First-principles data

C40 tungsten silicide; Boltzmann transport at a constant relaxation time (r²SCAN's bands fitted to HSE06's, with spin-orbit coupling); complexity factor with 10²⁰ holes per cm³ at 600 K: 3.1